Computed values

formula	space group	method	remark	K/G	longitudinal wave velocity [km s⁻¹]	shear wave velocity [km s⁻¹]	average sound speed v_avg [km s⁻¹]	Debye temperature [K]	minimum lattice thermal conductivity [W/mK]
Ca2HfNbN4	P2/m	r²SCAN	metallic, and in good metals electrons carry most of the heat	1.31	7.58	4.66	5.14	660	1.7
magnesium sulfide	P6_3mc	r²SCAN	-	2.83	6.53	3.20	3.60	378	0.90
Y3Ag2Al	P4/mmm	r²SCAN	metallic, and in good metals electrons carry most of the heat	2.08	4.40	2.38	2.66	276	0.62
Ba3CaPd2	C2/m	r²SCAN+rVV10	metallic, and in good metals electrons carry most of the heat	2.32	2.29	1.20	1.34	116	0.22
ScCo6Ge4	P-6m2	r²SCAN	metallic, and in good metals electrons carry most of the heat	2.06	5.64	3.07	3.42	434	1.2
Ba4GaSbO8	Cmmm	r²SCAN	-	2.04	5.02	2.73	3.05	362	0.93
MgFeTi4O10	Amm2	r²SCAN+U	-	2.50	8.44	4.31	4.83	636	1.9
CsYTe2	R-3m	r²SCAN+rVV10	-	1.70	3.30	1.89	2.10	185	0.34
Er7FeI12	R-3	r²SCAN+rVV10	-	1.51	2.59	1.53	1.70	154	0.29
Nb5W5Mo2	C2/m	r²SCAN	metallic, and in good metals electrons carry most of the heat	2.59	5.35	2.70	3.03	353	0.92
Sc2AsSe	R3m	r²SCAN	metallic, and in good metals electrons carry most of the heat	1.60	5.70	3.33	3.69	400	0.91
MgMnTiS4	Imma	r²SCAN	metallic, and in good metals electrons carry most of the heat	3.03	5.91	2.83	3.19	349	0.87
Fe2NiB	Pnma	r²SCAN	metallic, and in good metals electrons carry most of the heat	2.29	6.47	3.40	3.80	530	1.6
K2Ce(NO3)6	P2_1/c	r²SCAN	-	2.27	3.44	1.81	2.03	257	0.71
BaPd2GaAl	P4/nmm	r²SCAN	metallic, and in good metals electrons carry most of the heat	4.04	3.31	1.43	1.61	173	0.44
Rb4SnS4	P-43n	r²SCAN+rVV10	-	2.61	3.26	1.64	1.84	170	0.35